{"compound": "CaLa3Cu2", "space_group": "Pmc21", "method": "r2SCAN", "mean Bader basin volume (Ca) [Å³]": 16.9, "mean Bader basin volume (La) [Å³]": 28.8, "mean Bader basin volume (Cu) [Å³]": 33.0}
{"compound": "Cr2 Mn1 Mo1 O8", "space_group": "Cmmm", "method": "r²SCAN+U", "mean Bader basin volume (Mn) [Å³]": 6.8, "mean Bader basin volume (Cr) [Å³]": 7.2, "mean Bader basin volume (Mo) [Å³]": 9.1, "mean Bader basin volume (O) [Å³]": 11.2}
{"compound": "Sn1 Ti6 Zn5", "space_group": "Cmmm", "method": "r2SCAN", "mean Bader basin volume (Ti) [Å³]": 12.4, "mean Bader basin volume (Zn) [Å³]": 18.5, "mean Bader basin volume (Sn) [Å³]": 25.4}
{"compound": "Ca2CuGe6", "space_group": "Amm2", "method": "r2SCAN", "mean Bader basin volume (Ca) [Å³]": 13.8, "mean Bader basin volume (Cu) [Å³]": 15.4, "mean Bader basin volume (Ge) [Å³]": 23.4}
{"compound": "C3 In3 Mo4 Ti2", "space_group": "C2/c", "method": "r2SCAN", "mean Bader basin volume (Ti) [Å³]": 9.8, "mean Bader basin volume (Mo) [Å³]": 14.9, "mean Bader basin volume (In) [Å³]": 21.8, "mean Bader basin volume (C) [Å³]": 10.5}
{"compound": "K3InSe3", "space_group": "C2/m", "method": "r²SCAN+rVV10", "mean Bader basin volume (K) [Å³]": 23.1, "mean Bader basin volume (In) [Å³]": 21.0, "mean Bader basin volume (Se) [Å³]": 46.6}
{"compound": "Al3 Au2 Ba3", "space_group": "Cmcm", "method": "r2SCAN", "mean Bader basin volume (Ba) [Å³]": 30.4, "mean Bader basin volume (Au) [Å³]": 37.6, "mean Bader basin volume (Al) [Å³]": 23.6}
{"compound": "Cu3 Ir2 Sc4", "space_group": "P3̄m1", "method": "r2SCAN", "mean Bader basin volume (Sc) [Å³]": 10.6, "mean Bader basin volume (Ir) [Å³]": 27.2, "mean Bader basin volume (Cu) [Å³]": 16.9}
{"compound": "C2 O1 S3 Sc6", "space_group": "C2/m", "method": "r2SCAN", "mean Bader basin volume (Sc) [Å³]": 9.9, "mean Bader basin volume (C) [Å³]": 17.9, "mean Bader basin volume (O) [Å³]": 14.3, "mean Bader basin volume (S) [Å³]": 22.9}
{"compound": "RbRh2BiSb", "space_group": "I4mm", "method": "r²SCAN+rVV10", "mean Bader basin volume (Rb) [Å³]": 27.1, "mean Bader basin volume (Rh) [Å³]": 20.9, "mean Bader basin volume (Bi) [Å³]": 33.1, "mean Bader basin volume (Sb) [Å³]": 30.1}
{"compound": "Bi1 O8 Pa1 V2", "space_group": "I4̄m2", "method": "r2SCAN", "mean Bader basin volume (Bi) [Å³]": 15.8, "mean Bader basin volume (Pa) [Å³]": 15.4, "mean Bader basin volume (V) [Å³]": 8.6, "mean Bader basin volume (O) [Å³]": 14.9}
{"compound": "In1 Nb1 Ti1", "space_group": "P6₃/mmc", "method": "r2SCAN", "mean Bader basin volume (Ti) [Å³]": 12.2, "mean Bader basin volume (Nb) [Å³]": 19.7, "mean Bader basin volume (In) [Å³]": 23.5}
{"compound": "As4 Ba1 Cu2", "space_group": "Fddd", "method": "r2SCAN", "mean Bader basin volume (Ba) [Å³]": 27.7, "mean Bader basin volume (Cu) [Å³]": 15.5, "mean Bader basin volume (As) [Å³]": 24.3}
{"compound": "Pd7Cu4In", "space_group": "P-1", "method": "r2SCAN", "mean Bader basin volume (Pd) [Å³]": 15.8, "mean Bader basin volume (Cu) [Å³]": 11.7, "mean Bader basin volume (In) [Å³]": 14.0}
{"compound": "SrCa2LaPd", "space_group": "P4/mmm", "method": "r2SCAN", "mean Bader basin volume (Sr) [Å³]": 37.3, "mean Bader basin volume (Ca) [Å³]": 21.4, "mean Bader basin volume (La) [Å³]": 54.6, "mean Bader basin volume (Pd) [Å³]": 59.5}
{"compound": "Mg2 Sn3", "space_group": "Imma", "method": "r2SCAN", "mean Bader basin volume (Mg) [Å³]": 7.2, "mean Bader basin volume (Sn) [Å³]": 37.6}